Compound	Symmetry	System	Method	Remark	Result
interstitial Ge in a-SiCN:H with 39 at.% H	-	charge 0, mean over cells' lowest sites	DD-PBE0 on r2SCAN geometries	not checked against measurements; the glass is a bond-switching model	E_sol vs. isolated Ge atom -2.46 eV
W	Im-3m	Br trapped at a vacancy, Br next to 14 W, including the vacancy's formation, Br taken from HBr with release of H2	r2SCAN+rVV10 on rescaled r2SCAN geometries	not checked against measurements	solution energy without ZPE correction 5.30 eV; heat of solution with the ZPE correction calculated in r2SCAN 5.28 eV
HfN	Fm-3m	Ag at the N position, rich limits set by the pure elements or spontaneous vacancies, ignoring other compounds	RPBE on r2SCAN geometries	not checked against measurements	defect formation energy of dissolved Ag, Hf-rich chemical potentials, bulk Ag reference 5.40 eV; defect formation energy of dissolved Ag, N-rich chemical potentials, bulk Ag reference 6.17 eV
scandium trialuminide	Pm-3m, #221	Mg_Al, rich limits set by the pure elements or spontaneous vacancies, ignoring other compounds	RPBE on r2SCAN geometries	not checked against measurements	defect formation energy of dissolved Mg, Al-rich chemical potentials, bulk Mg reference 0.45 eV; defect formation energy of dissolved Mg, Sc-rich chemical potentials, bulk Mg reference -0.13 eV
non-crystalline SiBCN with 8 atom % H (represented by Si28B24N54C8H10)	-	one N2 molecule, at one cell's lowest site, centred 3.14 Å from the nearest atom of the undisturbed glass, closest contact N to H 2.78 Å	rev-vdW-DF2 on r2SCAN+rVV10 geometries	not checked against measurements; the glass is a bond-switching model; for the intact gas, which may also react with the glass	solution energy (relative to the free gas, negative if bound) -0.36 eV
tantalum mononitride	P-6m2, #187	Al_N, rich limits set by the pure elements or spontaneous vacancies, ignoring other compounds	RPBE on r2SCAN geometries	not checked against measurements; may not be converged with the cell's size	defect formation energy of dissolved Al, Ta-rich chemical potentials, bulk Al reference 6.72 eV; defect formation energy of dissolved Al, N-rich chemical potentials, bulk Al reference 8.61 eV
borosilicate glass (BSG) with 4 B atoms per 15 Si atoms (Si30B8O72 cell)	-	one Ar atom, at one cell's lowest site, centred 3.57 Å from the nearest atom of the undisturbed glass, closest contact Ar to O 3.58 Å	r2SCAN on r2SCAN+rVV10 geometries	not checked against measurements; the glass is a bond-switching model	solution energy (relative to the free gas, negative if bound) -0.11 eV
a-SiO2 with a low mass density	-	one Cl2 molecule, at one cell's lowest site, centred 3.65 Å from the nearest atom of the undisturbed glass, closest contact Cl to O 2.79 Å	r2SCAN on r2SCAN+rVV10 geometries	not checked against measurements; the glass is a bond-switching model	solution energy (relative to the free gas, negative if bound) -0.25 eV
cobalt monoaluminide	Pm-3m, #221	F bound to the Al vacancy, F next to 4 Al and 1 Co, one Co atom moved from its own site to a site of Al, including the vacancy's formation, F taken from HF with release of H2, removed Al referred to the pure element	RPBE on rescaled r2SCAN geometries	not checked against measurements; run without spin, though r2SCAN would give the crystal moments; run without spin, though it lies lower with spin	solution energy without ZPE correction 4.60 eV; heat of solution with the ZPE correction calculated in r2SCAN 4.52 eV
amorphous phosphosilicate with a 1:8 phosphorus-to-silicon atom ratio (represented by Si32P4O74)	-	one H2 molecule, at one cell's lowest site, centred 3.02 Å from the nearest atom of the undisturbed glass, closest contact H to O 2.79 Å	r2SCAN on r2SCAN+rVV10 geometries	not checked against measurements; the glass is a bond-switching model	solution energy (relative to the free gas, negative if bound) -0.05 eV
Co interstitial in a-Al2O3	-	charge +2, Fermi level at mid-gap, mean over cells' lowest sites	HSE06 on r2SCAN geometries	not checked against measurements; a learned potential made the glass	E_sol vs. isolated Co atom -3.57 eV
organosilicate glass (SiCOH) with 25% of the bridging O atoms replaced by CH2 (Si32C16O48H32 supercell)	-	one Xe atom, at one cell's lowest site, centred 3.44 Å from the nearest atom of the undisturbed glass, closest contact Xe to H 3.44 Å	PBE0-D3(BJ) on r2SCAN+rVV10 geometries	not checked against measurements; the glass is a bond-switching model	solution energy (relative to the free gas, negative if bound) -0.45 eV